DFT results

r2SCAN+rVV10 run on trigonal KGeVCl₆ (P312), (112̄0)-oriented surface, 6.5 Å slab finished: electron affinity = 4.7 eV
LDA run on PbSnSe2, neutral Pb-on-Sn antisite in a sheet, 36-atom cell (remark: doubtful) finished: electron affinity = 5.3 eV
r2SCAN run on α-plumbic oxide (Pbcn), (010)-oriented surface, 8.9 Å slab finished: electron affinity = 7.0 eV
PBEsol run on triclinic copper(II) niobate (P1̄), (100)-oriented surface, 7.3 Å slab (remark: not the ground state) finished: electron affinity = 5.7 eV
HSE06 run on monoclinic Na₃Tl₂Br₅ (C2/m), (100)-oriented surface, 18.9 Å slab finished: electron affinity = 2.5 eV
HSE06 run on rhombohedral Pb₃Sn₂Se₄Te (R3m), (112̄0)-oriented surface, 6.5 Å slab finished: electron affinity = 3.8 eV
r2SCAN+D3(BJ) run on ZnBi₂F₁₂, substitutional oxygen impurity at the fluorine site (site 2 of 6) in a sheet, O doping level: 2.78% finished: electron affinity = 8.2 eV
r2SCAN run on cesium sodium iron chloride double perovskite (Fm3̄m), (110)-oriented surface, 10.9 Å slab finished: electron affinity = 5.6 eV
r2SCAN run on orthorhombic Y₂BiSbO₈ (Cmmm), (010)-oriented surface, 10.8 Å slab finished: electron affinity = 6.4 eV
PBEsol run on hexagonal LiBaBi (P6₃/mmc), (112̄0)-oriented surface, 5.0 Å slab finished: electron affinity = 2.3 eV
mTASK run on tetragonal silver monochloride (P4₂/mnm), (100)-oriented surface, 3.5 Å slab finished: electron affinity = 1.7 eV; vs experiment: AgCl (Fm-3m): electron affinity 3 eV
HISS run on trigonal Li₂Nb₂Se₃S (P3m1), (112̄0)-oriented surface, 6.9 Å slab finished: electron affinity = 4.1 eV
HISS run on tetragonal HfFe₄Ge₆ (I4̄2m), (001)-oriented surface, 13.0 Å slab finished: electron affinity = 4.8 eV
r2SCAN run on manganese(II) orthogermanate, thin film exposing the (010) face, approximately 14 Å thick, with Zn on the outermost Mn sites finished: electron affinity = 4.2 eV
HSE06 run on monoclinic Ba₄SbBr₅ (C2/m), (110)-oriented surface, 14.2 Å slab finished: electron affinity = 2.1 eV
vdW-DF2 run on monoclinic Ag₂HgSiSe₃Te (Cm), (010)-oriented surface, 4.2 Å slab finished: electron affinity = 4.0 eV